First-principles data

gaseous SnHI3⁻, doublet, anion of: hydridotriiodotin | ωB97X-D3(BJ) | Sn partial atomic charge (Hirshfeld) 0.16 e | H partial atomic charge (Hirshfeld) -0.12 e | Hirshfeld charge on each I atom -0.35 e | unpaired spin population on tin from Hirshfeld analysis 0.33 | unpaired spin population on hydrogen from Hirshfeld analysis 0.04 | Hirshfeld ρs per I atom 0.21
Si(001)-(2×1):H surface, apart from the reacting sites, reaction SiH3CH3(g) → SiH2CH3* + H* (dissociative adsorption) at the two atoms of one dimer (bare Si and bare Si), 2.36 nm² surface cell | transition-state theory on rev-vdW-DF2//r²SCAN+rVV10 (remark: r2SCAN+rVV10 missed its lab check on barriers) | log10 of the number of barrier crossings per second per free site from the gas at 1 Torr, 400 °C 2.1 | log10 of the number of barrier crossings per second per free site from the gas at 1 Torr, 600 °C 2.0 | log10 of the number of barrier crossings per second per free site from the gas at 1 Torr, 800 °C 2.0 | log10 of the number of barrier crossings per second per free site from the gas at 1 Torr, 1000 °C 2.0 | log10 k_ads→TS (k in s⁻¹) at 400 °C 9.8 | log10 k_ads→TS (k in s⁻¹) at 600 °C 10.2
amorphous InGaZnO4 quenched at 270 K/ps, Zn atom (bonded to 4 O; 2.97 Å from the defect) at interstitial H (charge -1; as a hydroxyl; nearest metals Zn at 2.5 Å, Ga at 2.8 Å, In at 2.9 Å, Zn at 3.0 Å and Ga at 3.1 Å) | DFT (r2SCAN) (remark: such values missed their lab check; a learned potential made the glass; metals trap two of the electrons, and in HSE06 such forms are almost never as stable as charge +1; includes a lasting rearrangement of the glass) | ⁶⁷Zn quadrupolar coupling constant C_Q 21.9 MHz | asymmetry parameter η of the electric field gradient tensor 0.82
gas-phase reaction WO2Cl2 + HF → WO2FCl + HCl | r²SCAN-D4//PBE0-D3(BJ) (remark: not checked against measurements; the barrier from the reactants' complex may be much higher) | enthalpy of activation at 298 K (one step, relative to separated reactants) 26.9 kJ mol⁻¹